Calculated properties

Task: estimate the r2SCAN+rVV10 result for NaLiTeSe₃ (P2₁/m).
Answer: calculated band gap 0.86 eV